DFT-r2SCAN gives AlRu$_{4}$Ti$_{3}$ (R$\bar{3}$m) a Ti–Ru nearest-neighbor distance of 2.59 angstrom and a Ru–Al nearest-neighbor distance of 2.64 angstrom. DFT-r2SCAN gives Ni3AsSe (Pmc21) a Ni–As nearest-neighbor distance of 2.27 angstrom and a Ni–Se nearest-neighbor distance of 2.32 angstrom. DFT-r2SCAN gives Al$_{3}$Zn$_{2}$NiY$_{3}$ (P$\bar{6}$2m) a Ni–Al nearest-neighbor distance of 2.60 angstrom, a Zn–Al nearest-neighbor distance of 2.79 angstrom and an Y–Ni nearest-neighbor distance of 2.83 angstrom. DFT-r2SCAN gives ScZnKF$_{6}$ (Imma) a Zn–F nearest-neighbor distance of 1.94 angstrom, a Sc–F nearest-neighbor distance of 2.00 angstrom and a K–F nearest-neighbor distance of 2.60 angstrom.